monoclinic Ag4Fe2Sn2Se7S (Pm, no. 6), at p = 2 GPa
functional: HSE06 hybrid DFT
calculated band gap: 1.22 eV

CO2 (P42/mnm), at 1 GPa
functional: HISS
calculated band gap: 9.40 eV

tetragonal Ti3Mo2Al (P4/mmm, no. 123)
functional: PBEsol+SOC
calculated band gap: 0.00 eV

CaMgTi4O10 (Amm2)
functional: PBEsol+DMFT
calculated band gap: 3.92 eV

cubic Y2Ni2O7 (Fd-3m, no. 227)
functional: HSE06 hybrid DFT
calculated band gap: 1.88 eV

CuF3 (C2/m)
functional: HSE06+D3(BJ)
calculated band gap: 3.24 eV

monoclinic H8Mn3P2O12 (P21/c, no. 14)
functional: HSE06 hybrid DFT
remark: not the ground state
calculated band gap: 4.71 eV

tetragonal Ba2MgWO6 (P4/mmm, no. 123), 67% unlike-species pairs, P4/mmm ordering
functional: TM
calculated band gap: 1.34 eV

monoclinic BaVO3 (P21/m, no. 11)
functional: BEEF-vdW
remark: doubtful: the gap is so narrow that the bands may be crossed or inverted
calculated band gap: 0.14 eV

monoclinic Mn4P3 (C2/m, no. 12), keeping the Mn4As3 lattice
functional: HSE06 hybrid DFT
calculated band gap: 0.00 eV

monoclinic BaFeSeO6 (C2, no. 5), ↑↑ spin arrangement
functional: DFT (PBEsol)
calculated band gap: 0.20 eV

orthorhombic MoRu3Ni2 (Amm2, no. 38), -2% strain applied along the [100] axis
functional: r²SCAN+rVV10
calculated band gap: 0.00 eV